Calculated properties

α-Al2O3, Hf_Al–Zr_Al complex, charge -2, atom: O with 2 Al at 1.73 to 1.78 Å, 1 Hf at 2.11 Å and 1 Zr at 2.13 Å, 2.1 Å from the defect by r²SCAN ΔSCF (remark: such values missed their lab check) → O 1s core-level shift relative to the perfect crystal -1.88 eV, initial-state term of ΔE_B(O 1s) (defective minus perfect crystal) -1.66 eV, final-state contribution to the O 1s core-level shift relative to the perfect crystal -0.22 eV